DFT results

CaCdSe5Zn3 [#44] / optPBE-vdW / energy of formation: -0.88 eV per atom
Al4P3ScSe3 [#25] / SCAN+rVV10 / energy of formation: -0.88 eV per atom
AuPtZn [#107] / DFT-LDA / energy of formation: -0.30 eV per atom
CNb2O3Zr2 [#65] / HSE (remark: doubtful: it includes the strain energy of another functional's geometry) / energy of formation: -1.68 eV per atom
CaCu2SiP [I4mm] / PET-OMat-S (machine-learned potential) / energy of formation: -0.54 eV per atom
RuMoCN [Amm2] / GGA-PBEsol / energy of formation: 0.05 eV per atom
BeS5Zn4 [#119] / PET-OMAD-S+D3(BJ) (machine-learned potential) / energy of formation: -0.92 eV per atom
PbPt2SiTi2 [#160] / revTPSS / energy of formation: -0.64 eV per atom
InNaS2 [#160] / PET-MAD-S 1.6 (machine-learned potential) / energy of formation: -1.11 eV per atom
K2CaCdSb2 [P-4m2] / GGA-PBEsol / energy of formation: -0.63 eV per atom
Ru5Ta [#65] / GGA-PBEsol / energy of formation: -0.08 eV per atom
BeMn3Se4 [#160] / AM05 (remark: not the ground state; doubtful: it includes the strain energy of another functional's geometry) / energy of formation: -0.26 eV per atom
CsNaSb2Zn2 [#164] / HSE / energy of formation: -0.44 eV per atom
cubic perovskite cesium magnesium chloride [#221] / HSE / energy of formation: -2.05 eV per atom
FeIrTiZn [#216] / MS-B86bl / energy of formation: -0.41 eV per atom
MgS3Sr2 [#164] / DFT-LDA / energy of formation: -2.02 eV per atom